We ran r2SCAN+rVV10 with HSE06 band edges on cubic RbMnF3(100) on top of monoclinic Ga2O3(100) and found that its valence offset (film less substrate) is 1.13 eV and its conduction offset (film less substrate) is 2.45 eV.

When I-42d CuInSe2(101) on P2/c ScTaO4(010) is calculated with r2SCAN+rVV10 with HSE06 band edges, the valence offset (film less substrate) is 3.11 eV and the conduction offset (film less substrate) is -1.94 eV.

When tetragonal CaHCl(001) on top of hexagonal MoS2(0001) is calculated with r2SCAN+rVV10 with HSE06 band edges, the valence offset (film less substrate) is -1.39 eV and the conduction offset (film less substrate) is 2.08 eV.

When rhombohedral GeTe(11-20) on top of trigonal SiO2(10-11), coincidence cell 2 is calculated with r2SCAN+rVV10 with HSE06 band edges, the valence offset (film less substrate) is 4.29 eV and the conduction offset (film less substrate) is -2.87 eV.